Simulation summary

[r²SCAN molecular dynamics] bare Cu(111) surface, one impact of a neutral 50 eV Ar atom, angle to normal: 30°, impact parameters: 0.53 Å and 1.92 Å (two top-layer Cu atoms), slab temperature: 0 K, depth origin: topmost host atom, positive downward (remark: one trajectory, not a mean): kinetic energy of the slab (at 0.8 fs) = 0.00 eV, kinetic energy of the slab (at 5 fs) = 0.00 eV, kinetic energy of the slab (at 9.2 fs) = 0.00 eV, kinetic energy of the slab (at 13.4 fs) = 0.00 eV, kinetic energy of the slab (at 17.6 fs) = 0.02 eV, kinetic energy of the slab (at 22.1 fs) = 0.64 eV
[r²SCAN molecular dynamics] silicon (111) terminated atop every surface silicon atom by hydrogen, with 5.2 hydrogen per nm² exchanged for bromine, one impact of a neutral 25 eV Ar atom, θi = 0°, b = 0.73 Å from Br at +2.2 Å and 0.72 Å from Si at 0 Å relative to the top, T_slab = 0 K, depth positive below the host's top atom and negative above (remark: one trajectory, not a mean): kinetic energy of the slab (at 1.2 fs) = 0.00 eV, kinetic energy of the slab (at 7.1 fs) = 0.00 eV, kinetic energy of the slab (at 13 fs) = 0.00 eV, kinetic energy of the slab (at 19 fs) = 0.12 eV, kinetic energy of the slab (at 26.9 fs) = 3.92 eV, kinetic energy of the slab (at 28.5 fs) = 5.86 eV
[r²SCAN molecular dynamics] bare m-HfO2(-111) surface, one impact of a neutral 35 eV Ar atom, θ = 0°, aim point 0.1 Å from the topmost Hf atom, impact parameters 1.69 Å to O at the top and 0.10 Å to Hf at 0.9 Å below the top, T = 0 K, depth positive below the host's topmost atom and negative above (remark: the total energy wasn't well conserved; one trajectory, not a mean): kinetic energy of the slab (at 560.4 fs) = 5.96 eV
[r²SCAN molecular dynamics] bare Al(100) surface, one impact of a neutral 50 eV Ar atom, θi = 0° from the normal, aim point 0.1 Å off the topmost Al, impact parameter b = 0.10 Å (top Al) and 1.90 Å (Al, 2.1 Å deep), T_slab = 0 K, depth = 0 at the topmost host atom, positive downward (remark: one trajectory, not a mean): kinetic energy of the slab (at 0.8 fs) = 0.00 eV, kinetic energy of the slab (at 5 fs) = 0.00 eV, kinetic energy of the slab (at 9.2 fs) = 0.00 eV, kinetic energy of the slab (at 13.4 fs) = 0.04 eV, kinetic energy of the slab (at 18 fs) = 3.82 eV, kinetic energy of the slab (at 19.1 fs) = 9.22 eV
[r²SCAN molecular dynamics] bare W(100), one impact of a neutral 15 eV He atom, incident along the normal, on a line that passes 1.18 Å from W at the top and 1.37 Å from W 1.5 Å below the top, slab at 0 K, depths below the host's highest atom, negative above it (remark: one trajectory, not a mean): kinetic energy of the slab (at 436.4 fs) = 2.27 eV
[r²SCAN molecular dynamics] substrate-free single-layer h-BN, one impact of a neutral 25 eV H atom, at normal incidence, aimed 0.1 Å from the highest B, flight line 0.10 Å from B and 1.38 Å from N, both in the top level, 0 K slab, depth below the top host atom, with heights above it negative (remark: one trajectory, not a mean): kinetic energy of the slab (at 5.7 fs) = 5.77 eV, kinetic energy of the slab (at 6.7 fs) = 5.38 eV, kinetic energy of the slab (at 7.8 fs) = 4.86 eV, kinetic energy of the slab (at 49.2 fs) = 3.87 eV, kinetic energy of the slab (at 131.7 fs) = 3.16 eV
[r²SCAN molecular dynamics] α-cristobalite SiO2(101) with 4.9 single silanols per nm², after adding 4.9 HCl per nm², one impact of a neutral 50 eV Ar atom, incident along the normal, aimed at a point 0.1 Å from the highest Si atom, on a line that passes 1.42 Å from Cl 2.3 Å above the top and 0.07 Å from H 0.8 Å above the top, slab at 0 K, depths below the host's highest atom, negative above it (remark: one trajectory, not a mean): kinetic energy of the slab (at 27.3 fs) = 10.09 eV, kinetic energy of the slab (at 33.3 fs) = 15.38 eV, kinetic energy of the slab (at 79.1 fs) = 19.27 eV, kinetic energy of the slab (at 199.3 fs) = 17.22 eV, kinetic energy of the slab (at 354.4 fs) = 7.95 eV, kinetic energy of the slab (at 501.3 fs) = 5.57 eV
[r²SCAN molecular dynamics] bare TiN(100), one impact of a neutral 25 eV Xe atom, incident along the normal, on a line that passes 1.08 Å from N at the top and 1.12 Å from Ti 0.2 Å below the top, slab at 0 K, depths below the host's highest atom, negative above it (remark: one trajectory, not a mean): kinetic energy of the slab (at 60.6 fs) = 6.15 eV, kinetic energy of the slab (at 102.7 fs) = 5.44 eV, kinetic energy of the slab (at 175.7 fs) = 6.04 eV, kinetic energy of the slab (at 198.1 fs) = 6.55 eV, kinetic energy of the slab (at 216.1 fs) = 6.88 eV, kinetic energy of the slab (at 250.6 fs) = 4.71 eV
[r²SCAN molecular dynamics] Cl:Si0.5Ge0.5(100)-2×1 with one terminal Cl on each of the two atoms of every dimer, one impact of a neutral 15 eV Ar atom, normal incidence, aimed at a point 0.1 Å from the middle of the widest gap between the top atoms, trajectory passing 1.85 Å from a Ge atom 1.2 Å below the top and 0.23 Å from a Ge atom 2.5 Å below the top, slab at 0 K, depth measured down from the host's highest atom, negative above it (remark: one trajectory, not a mean): kinetic energy of the slab (at 245.1 fs) = 2.63 eV, kinetic energy of the slab (at 287.1 fs) = 3.81 eV, kinetic energy of the slab (at 371.1 fs) = 3.40 eV
[r²SCAN molecular dynamics] bare germanium (100) with p(2×2) dimer buckling, one impact of a neutral 25 eV Ar atom, perpendicular incidence, path 1.00 Å from one Ge lying 1.6 Å below the top and 1.57 Å from a second Ge lying 3.0 Å below the top, slab temperature 0 K, depths referenced to the highest host atom, positive downward (remark: one trajectory, not a mean): kinetic energy of the slab (at 1.2 fs) = 0.00 eV, kinetic energy of the slab (at 7.1 fs) = 0.00 eV, kinetic energy of the slab (at 13 fs) = 0.00 eV, kinetic energy of the slab (at 19 fs) = 0.01 eV, kinetic energy of the slab (at 25.4 fs) = 0.21 eV, kinetic energy of the slab (at 32.9 fs) = 2.62 eV
[r²SCAN molecular dynamics] WSe2 (monolayer), one impact of a neutral 35 eV Ar atom, at normal incidence, trajectory 0.51 Å from the outermost Se and 1.48 Å from W lying 1.7 Å below the top, 0 K substrate, depths referenced to the uppermost host atom, positive downward, negative above it (remark: one trajectory, not a mean): kinetic energy of the slab (at 1 fs) = 0.00 eV, kinetic energy of the slab (at 6 fs) = 0.00 eV, kinetic energy of the slab (at 11 fs) = 0.00 eV, kinetic energy of the slab (at 16.2 fs) = 0.13 eV, kinetic energy of the slab (at 23.9 fs) = 7.28 eV, kinetic energy of the slab (at 34.7 fs) = 15.47 eV
[r²SCAN molecular dynamics] GaN(0001) surface with Cl at three-quarter coverage with respect to the top Ga layer, one impact of a neutral 25 eV Ar atom, perpendicular incidence, aimed 0.1 Å off the highest Ga atom, path 1.78 Å from Cl (1.8 Å above the top) and 1.85 Å from Cl (1.8 Å above the top), substrate at 0 K, depths from the host's highest atom, positive downward, negative above (remark: the total energy wasn't well conserved; one trajectory, not a mean): kinetic energy of the slab (at 1.2 fs) = 0.00 eV, kinetic energy of the slab (at 7.1 fs) = 0.00 eV, kinetic energy of the slab (at 13 fs) = 0.01 eV, kinetic energy of the slab (at 19.2 fs) = 0.19 eV, kinetic energy of the slab (at 26.1 fs) = 1.83 eV, kinetic energy of the slab (at 34.1 fs) = 5.56 eV